PET-OMat-S (machine-learned potential) gives HgMgO2 (space group #156) an elastic stiffness constant C44 of 25.54 GPa.

EAM (force field) gives Al2Cu5Ni (space group #166) an elastic stiffness constant C44 of 27.25 GPa, an isotropic Poisson ratio (VRH) of 0.387, an aggregate compressional wave velocity VP of 4.738 km s⁻¹, a shear sound speed (polycrystalline) of 2.032 km s⁻¹ and a θD from the mean sound velocity of 290.1 K.

DFT-PBEsol predicts that In2NP (space group #115) has an elastic stiffness constant C44 of 43.86 GPa, an isotropic Poisson ratio (VRH) of 0.327, a calculated Vickers hardness (empirical relation) of 5.381 GPa, an aggregate compressional wave velocity VP of 4.936 km s⁻¹, a shear sound speed (polycrystalline) of 2.502 km s⁻¹ and a θD from the mean sound velocity of 307.4 K.

SevenNet-0 (machine-learned potential) gives LiInTi2O6 (space group R3) an elastic stiffness constant C44 of 46.82 GPa, an isotropic Poisson ratio (VRH) of 0.300, an aggregate compressional wave velocity VP of 6.466 km s⁻¹, a shear sound speed (polycrystalline) of 3.458 km s⁻¹ and a θD from the mean sound velocity of 514.7 K.

PBE+D3(BJ) gives Cd2PCl (space group R3m) an elastic stiffness constant C44 of 4.58 GPa.

DFT-PBE predicts that Nb (space group Im-3m) has an elastic stiffness constant C44 of 15.09 GPa. In the lab, it shows a C44 of 28.7 GPa (single crystal, 300 K).

PET-OMat-S (machine-learned potential) predicts that Pt3Co3Fe2 (space group #99) has an elastic stiffness constant C44 of 121.7 GPa, an isotropic Poisson ratio (VRH) of 0.243, an aggregate compressional wave velocity VP of 4.328 km s⁻¹, a shear sound speed (polycrystalline) of 2.520 km s⁻¹ and a θD from the mean sound velocity of 353.9 K.

PET-OMat-S+D3(BJ) (machine-learned potential) predicts that BaSr2PAs (space group P4mm) has an elastic stiffness constant C44 of 0.69 GPa and an isotropic Poisson ratio (VRH) of 0.414.

DFT-PBE predicts that rock-salt HfN (space group Fm-3m) has an elastic stiffness constant C44 of 115.5 GPa, an isotropic Poisson ratio (VRH) of 0.260, an aggregate compressional wave velocity VP of 5.909 km s⁻¹, a shear sound speed (polycrystalline) of 3.366 km s⁻¹ and a θD from the mean sound velocity of 490.4 K. Experimentally, it has a C44 of 150 GPa (rock salt), a Poisson's ratio of 0.25 (cubic) and a Debye temperature of 291 K (NaCl type, 298 K, diffraction, X-ray Debye-Waller factors).

MACE-MPA-0 (machine-learned potential) gives SMoO6 (space group #123) an elastic stiffness constant C44 of 79.89 GPa.

PET-MAD-S 1.6 (machine-learned potential) predicts that YGaN2 (space group R-3m) has an elastic stiffness constant C44 of 70.79 GPa, an isotropic Poisson ratio (VRH) of 0.354, an aggregate compressional wave velocity VP of 6.385 km s⁻¹, a shear sound speed (polycrystalline) of 3.033 km s⁻¹ and a θD from the mean sound velocity of 444.7 K.

MACE-MPA-0 (machine-learned potential) gives TiAl2MgO6 (space group #123) an elastic stiffness constant C44 of 106.8 GPa, an isotropic Poisson ratio (VRH) of 0.252, an aggregate compressional wave velocity VP of 9.436 km s⁻¹, a shear sound speed (polycrystalline) of 5.434 km s⁻¹ and a θD from the mean sound velocity of 846.6 K.

DFT (LDA) predicts that hexagonal MoSi2 has an elastic stiffness constant C44 of 151.4 GPa.

DFT-PBE gives MnCu3 (space group Pm-3m) (remark: not the ground state) an elastic stiffness constant C44 of 77.02 GPa, a maximum spin magnetic moment on a single atom of 3.612 μ_B, an isotropic Poisson ratio (VRH) of 0.329, an aggregate compressional wave velocity VP of 4.829 km s⁻¹, a shear sound speed (polycrystalline) of 2.436 km s⁻¹ and a θD from the mean sound velocity of 347.8 K.

rigid-ion Morse (force field) predicts that Zr3Sr2BaO9 (space group #164) has an elastic stiffness constant C44 of 129.6 GPa, an isotropic Poisson ratio (VRH) of 0.264, an aggregate compressional wave velocity VP of 7.536 km s⁻¹, a shear sound speed (polycrystalline) of 4.268 km s⁻¹ and a θD from the mean sound velocity of 579.2 K.

DFT-PBEsol predicts that GaInNa2 (space group #216) has an elastic stiffness constant C44 of 18.32 GPa, an isotropic Poisson ratio (VRH) of 0.288, an aggregate compressional wave velocity VP of 3.257 km s⁻¹, a shear sound speed (polycrystalline) of 1.776 km s⁻¹ and a θD from the mean sound velocity of 209.9 K.

MACE-MPA-0 (machine-learned potential) gives Ta2Ga (space group P63/mmc) an elastic stiffness constant C44 of 50.05 GPa, an isotropic Poisson ratio (VRH) of 0.346, an aggregate compressional wave velocity VP of 4.587 km s⁻¹, a shear sound speed (polycrystalline) of 2.227 km s⁻¹ and a θD from the mean sound velocity of 289.8 K.

vdW-DF-C09 predicts that AgMg2Li (space group #225) has an elastic stiffness constant C44 of 48.14 GPa, an isotropic Poisson ratio (VRH) of 0.255, an aggregate compressional wave velocity VP of 4.838 km s⁻¹, a shear sound speed (polycrystalline) of 2.773 km s⁻¹ and a θD from the mean sound velocity of 349.5 K.

MACE-MPA-0 (machine-learned potential) predicts that Zn2InAl3O8 (space group R-3m) has an elastic stiffness constant C44 of 71.91 GPa.

PET-OMat-S (machine-learned potential) predicts that Ga2AlN2As (space group P3m1) has an elastic stiffness constant C44 of 55.20 GPa, an isotropic Poisson ratio (VRH) of 0.273, a calculated Vickers hardness (empirical relation) of 8.547 GPa, an aggregate compressional wave velocity VP of 6.033 km s⁻¹, a shear sound speed (polycrystalline) of 3.369 km s⁻¹ and a θD from the mean sound velocity of 453.3 K.

PET-MAD-S 1.6 (machine-learned potential) gives TiHf4N5 (space group #139) an elastic stiffness constant C44 of 94.15 GPa, an isotropic Poisson ratio (VRH) of 0.260, an aggregate compressional wave velocity VP of 5.759 km s⁻¹, a shear sound speed (polycrystalline) of 3.280 km s⁻¹ and a θD from the mean sound velocity of 483.7 K.

SevenNet-l3i5 (machine-learned potential) gives CaSb2TiS6 (space group R3) an elastic stiffness constant C44 of 12.79 GPa, an isotropic Poisson ratio (VRH) of 0.321, an aggregate compressional wave velocity VP of 3.439 km s⁻¹, a shear sound speed (polycrystalline) of 1.765 km s⁻¹ and a θD from the mean sound velocity of 202.1 K.

DFT (LDA) predicts that CdSnCs2Cl6 (space group #123) (remark: doubtful) has an elastic stiffness constant C44 of 8.10 GPa, an isotropic Poisson ratio (VRH) of 0.319, an aggregate compressional wave velocity VP of 3.643 km s⁻¹, a shear sound speed (polycrystalline) of 1.880 km s⁻¹ and a θD from the mean sound velocity of 202.5 K.

SevenNet-l3i5 (machine-learned potential) predicts that TiMoCoAl5 (space group P4/mmm) has an elastic stiffness constant C44 of 48.93 GPa and an isotropic Poisson ratio (VRH) of 0.418.